DFT results

| crystal | space group | case | method | result |
|---|---|---|---|---|
| CuPd2Zn | Fm-3m | biaxial ε∥ = -0.8%, (110) plane | DFT-HSE06 | density of states within about 0.2 eV of the Fermi level 0.121 states/eV per atom; energy relative to the unstrained cell 1.477 meV/atom; mean in-plane stress, positive in tension -2.234 GPa |
| B4N3As | P3m1 | - | DFT-r2SCAN | density of states within about 0.2 eV of the Fermi level 0.162 states/eV per atom |